gas-phase dissociation SiF2(OiPr) → SiF(OiPr) + F / PBE0-D3(BJ)//ωB97X-D3(BJ) (remark: not checked against measurements) / bond dissociation energy (BDE) at 0 K 4.51 eV
aqueous cleavage of the Si-Si bond of SiH2-SiH2 in the ring SiH2(SiH2)5 (a cluster model of amorphous silicon) by water, +3 explicit H2O, pure H2O, direct, no adduct, not the lowest path found / ωB97M-V/SMD//B3LYP-D4 (remark: this method missed its lab check; rough, as a constrained structure stands in for a saddle) / overall free-energy barrier ΔG‡ (25 °C, largest climb from the reactants or any earlier minimum) 130.7 kJ/mol
hexagonal pentatitanium trisilicide (space group P6$_{3}$/mcm, No. 193), Zn diffusion via vacancies, Ti-site substitutional–vacancy pair, vacancy also on the Ti site / r2SCAN (remark: not checked against measurements) / solute–vacancy binding energy (positive = attractive) 0.22 eV
cubic gallium monophosphide (space group F$\bar{4}$3m, No. 216), APB on (110), with a lateral rigid-body shift off the ideal structure, periodically repeated every 29 Å / TASK on r²SCAN geometries (remark: not checked against measurements) / theoretical decrease in band gap 0.578 eV / VBM shift relative to the perfect crystal 0.502 eV / conduction band offset relative to the perfect crystal (positive upward) -0.076 eV
gaseous Zn(NHtBu)2, name: bis(tert-butylamido)zinc / PBE0-D3(BJ)//ωB97X-D3(BJ) (remark: not checked against measurements) / ionization energy without geometry relaxation 7.52 eV / AIE 7.23 eV
trigonal silicon(IV) oxide (space group P3$_{1}$21, No. 152), α-quartz phase, (0001) biaxial tension with equal in-plane strains, zero out-of-plane normal stress / r2SCAN (remark: past the first instability in r2SCAN) / E$_{strain}$ at 34% biaxial strain 1036.4 meV atom⁻¹ / E$_{strain}$ at 36% biaxial strain 1170.6 meV atom⁻¹ / E$_{strain}$ at 38% biaxial strain 1311.8 meV atom⁻¹ / E$_{strain}$ at 39% biaxial strain 1384.4 meV atom⁻¹
amorphous Si$_{40}$O$_{70}$ cell representing SiOₓ at x = 1.75, reaction Si-O + H2O → Si-OH + H-O of one molecule with one Si-O bond, at one 1.64 Å bond picked for a low transition state and for a low product, with the attacked Si bonded to 3 O and 1 Si, and the leaving O to 2 Si at an angle of 139° to the bond / PBE0-D3(BJ) on r²SCAN+rVV10 geometries (remark: the glass is a bond-switching model) / theoretical band gap at Γ of the host cell before the molecule is added 6.37 eV / theoretical E$_{g}$ (supercell, Γ, pre-reaction complex) 6.37 eV / theoretical E$_{g}$(Γ) at the transition state 6.33 eV / theoretical Γ-point band gap of the product supercell 6.43 eV
gas-phase dissociative ionization e⁻ + GeMe(NH2)2 → Ge(NH2)2⁺ + CH3 + 2 e⁻ / ωB97M-V//ωB97X-D3(BJ) (remark: not checked against measurements) / minimum energy thermochemically required for the reaction at 0 K 9.66 eV
a-InGaZnO (In:Ga:Zn = 1:3:2), H atom (neighbours In at 2.25 Å (which has 4 O); nearest O at 2.32 and 2.63 Å) with the most spin in its sphere at interstitial H (charge 0; as H on metal; nearest metals In at 2.2 Å, Ga at 2.7 Å, Ga at 2.9 Å, Zn at 3.0 Å and Zn at 3.0 Å) / r2SCAN (remark: a learned potential made the glass; this form is never the stable one in HSE06) / ¹H isotropic hyperfine parameter a 1226 MHz / principal value of A(¹H) with the smallest magnitude 1224 MHz / ¹H A-tensor principal value (middle by absolute value) 1225 MHz / principal ¹H hyperfine coupling constant of greatest magnitude 1228 MHz
vacant O site in amorphous In–Ga–Zn oxide (In:Ga:Zn = 1:4:1) / HISS + transition-state theory with r²SCAN prefactors (remark: a learned potential made the glass; not checked against measurements) / inter-sample standard deviation of the diffusivity activation energy, charge state +2, between 100 and 400 °C 0.34 eV
Si (Fd-3m) with Sb on 0.781% of the Si sites (3.9×10²⁰ cm⁻³), periodic array of neutral dopants, at the undoped r2SCAN lattice, no spin-orbit coupling / HSE06 on r²SCAN geometries (remark: not checked against measurements) / band velocity at the Fermi surface normalized to the undoped band's (corrected for the dopant array's band folding) 1 / unfolded spectral weight at the Fermi wave vector k$_{F}$ 97 % / fraction of the band's weight on antimony at the Fermi surface 3.3 % / pre-doping band weight on the replaced atom at E$_{F}$ 0.8 %
aqueous [SeO$_{2}$(OH)]⁻ ion, trigonal-pyramidal geometry, singlet state / B3LYP-D4/C-PCM with 12 explicit outer waters / average Se=O bond length 1.684 Å / Se–O(H) bond length (avg.) 1.835 Å / mean count of donated hydrogen bonds to outer-sphere water 1 / mean number of H-bonds accepted by the solute from the outer waters 6.3
lone molybdenum (Mo) atom on free-standing pristine monolayer 1H-MoS$_{2}$, lattice stretched 4% in both in-plane directions / rev-vdW-DF2 on r²SCAN+rVV10 geometries (remark: the same calculation in r2SCAN+rVV10 missed its lab check; may not be converged) / E$_{TS}$ (through-sheet penetration, free atom = 0) -2.25 eV
the gas-phase dissociative electron attachment e⁻ + NbOBr2 → NbBr2 + O⁻ / PBE0-D3(BJ)//ωB97X-D3(BJ) (remark: not checked against measurements) / minimum energy thermochemically required for the reaction at 0 K 5.76 eV
gaseous InF2Br, name: bromodifluoroindium / ωB97M-V//ωB97X-D3(BJ) / In 5s weight in the excess-electron MO of the relaxed anion 45 % / In 5p weight in the excess-electron MO of the relaxed anion 19 % / Br 4p weight in the excess-electron MO of the relaxed anion 16 % / F 2p weight in the excess-electron MO of the relaxed anion 13 % / share of the attached electron's orbital in the relaxed anion not accounted for by the isolated atoms' occupied shells 7 % / rms radius of the added electron's orbital at the anion equilibrium geometry 2.0 Å
gas-phase reaction AlCl2(OtBu) → AlCl2 + OtBu / PBE0-D3(BJ) / initial-state Al-O bond length for the ligand that is lost 1.661 Å / sum of Wiberg-Mayer bond orders to the leaving ligand 0.83 / relaxed force constant of the dissociating bond 438 N/m / Q$_{Bader}$(L), L = leaving ligand, reactant geometry -0.82 e / non-ZPE-corrected dissociation energy to fragments in their unrelaxed geometries 468 kJ/mol
amorphous InGaZnO4 of low density (4.75 g/cm³), O atom (bonded to 2 In and 1 Zn; 2.55 Å from the defect) at interstitial H (charge -1; as H on metal; nearest metals Ga at 1.6 Å, In at 2.6 Å, Zn at 2.7 Å, In at 3.4 Å and Ga at 3.6 Å) / r2SCAN (remark: such values missed their lab check; a learned potential made the glass; usually not the lowest form at this charge) / NQCC C_Q for ¹⁷O 5.78 MHz / η (EFG) 0.35
Si(OH)$_{2}$(CH$_{3}$)$_{2}$ + H$_{3}$PO$_{4}$ → Si(OH)(CH$_{3}$)$_{2}$(OP(O)(OH)$_{2}$) + H$_{2}$O in water, non-ionized species at 1 mol·L⁻¹ in pure water, solvent not modeled explicitly / LC-ωPBE-D3(BJ)/SMD//B3LYP-D4 (remark: checked against only a few measurements) / Δ$_{r}$G(25 °C) -5.0 kJ/mol
aluminium arsenide, substitutional bismuth impurity at the aluminum site / r2SCAN / Bader charge of the Bi atom in charge state +2 0.62 e / Bader charge of the Bi atom in charge state +1 0.65 e / Bader charge of the Bi atom in charge state 0 0.68 e
aqueous half-reaction [RuO2F2(H2O)2] + 2 e⁻ ⇌ [RuF2(OH)4]²⁻ / r²SCAN-D4/SMD//B3LYP-D4 with 12 explicit outer waters (remark: the method's mean absolute error on like measurements is 0.30 V) / standard half-cell reduction potential versus SHE 0.68 V
cubic ruthenium monoaluminide (space group Pm$\bar{3}$m, No. 221), bound H–vacancy pair, with the vacancy on the Ru site,, H in 1-fold Ru coordination / r2SCAN (remark: rough, from a coarse k-mesh) / V$_{rel}$ -0.3 Å3
S adatom on a bare Mo(110) slab, coverage of 0.89 nm⁻² / RPBE / shortest interfacial S-Mo bond, adsorbate S to substrate Mo 2.41 Å
F atom loss from gaseous CF3OCHF2 upon electron attachment, with rearrangement of the CF3OCHF⁻ fragment, parent molecule: difluoromethyl trifluoromethyl ether / r²SCAN-D4//ωB97X-D3(BJ) (remark: not checked against measurements) / minimum energy thermochemically required for the reaction at 0 K 1.94 eV
an isolated pair of neutral Zr and Nb atoms, lowest electronic state found, relative to the separate atoms / scalar-relativistic PBE0 (remark: not checked against measurements) / two-body interaction energy at 0.3 Å separation 9988.5 eV / two-body interaction energy at 0.35 Å separation 6723.1 eV / two-body interaction energy at 0.4 Å separation 4778.5 eV / two-body interaction energy at 0.45 Å separation 3391.6 eV / two-body interaction energy at 0.5 Å separation 2422.5 eV / two-body interaction energy at 0.6 Å separation 1340.5 eV